CdMgSn2O6 in R3, +2.4% biaxial strain in the (11-20) plane, other dimensions held
functional: r2SCAN+D3(BJ)
direction-averaged hole mass mh (harmonic mean): 2.391 mₑ

NiCo₂RuSi₈ in Cm
functional: DFT (r2SCAN)
cell volume per atom: 13.2 Å³ per atom

WHf₄C₅ in R3̄m
functional: DFT (r2SCAN)
density of states N(E) averaged over approximately EF ± 0.2 eV: 0.178 states/eV per atom

ordered In₀.₂₅Ga₀.₇₅S in P3m1, using the InGa₃Se₄ cell parameters
functional: r2SCAN+D3(BJ)
remark: without LO-TO splitting
highest phonon wavenumber at q = 0 (without LO–TO splitting): 321 1/cm